DFT results

- Cl diffusion in Rh (bulk): RPBE+D4 (remark: the same calculation in r2SCAN missed its lab check) migration energy of the substitutional chlorine–rhodium vacancy complex 2.51 eV